Calculated properties

Formula; System; Method; Remark; Et − Ev (+1/0), In0.5Ga0.5As [eV]; Et − Ev (0/-1), In0.5Ga0.5As [eV]; Et − Ev (0/-2), In0.5Ga0.5As [eV]
C on Ga's site with added H near the interface of Al2O3 on cation-terminated In0.5Ga0.5As(001); 2.9 Å into the In0.5Ga0.5As from interface 1, the upper cation-terminated (001) face of In0.5Ga0.5As against Al2O3; HISS; "one site in one model; one charge is only metastable; includes a wider rearrangement of the stack; the defect moves or rebonds away from this site; the same calculation in HSE06 missed its lab check"; -0.28; 2.20; 1.51